Ga2Te3 [Cc] by DFT-r2SCAN → density 5.41 g/cm³, energy above competing phases -3 meV/atom, cohesive energy 2.90 eV/atom [expt.: Ga2Te3 (F-43m): cohesive energy = 3.04 eV per atom (heats of formation); Ga2Te3 (α, F-43m): density = 5.57 g/cm³ (300 K)]
WC-type VN [P-6m2] by DFT-r2SCAN → density 6.35 g/cm³, energy above competing phases -187 meV/atom, cohesive energy 6.07 eV/atom, states at Fermi level 0.10 per eV per atom [expt.: VN (NaCl type, Fm-3m): cohesive energy = 6.34 eV per atom; VN (cubic, Fm-3m): density = 6.11 g/cm³]
Li2SnGeS4 [I-42m] by r2SCAN+rVV10 → density 3.45 g/cm³, energy above competing phases 30 meV/atom, cohesive energy 3.76 eV/atom
Ge3TeSe2 [P3m1] by r2SCAN+rVV10 → density 5.75 g/cm³, energy above competing phases 55 meV/atom, cohesive energy 3.48 eV/atom
SrNi5As3 [Cmcm] by DFT-r2SCAN → density 7.51 g/cm³, energy above competing phases -63 meV/atom, cohesive energy 4.28 eV/atom, states at Fermi level 0.51 per eV per atom
ZnTiV(PO4)3 [R3c] by r2SCAN+U → density 3.43 g/cm³, energy above competing phases 16 meV/atom
ordered Mg0.75Cd0.25Te [P-4m2] by r2SCAN+rVV10 → density 4.29 g/cm³, energy above competing phases 2 meV/atom, cohesive energy 3.00 eV/atom
TmTa2B6 [P6/mmm] by DFT-r2SCAN → density 11.35 g/cm³, energy above competing phases 41 meV/atom, states at Fermi level 0.20 per eV per atom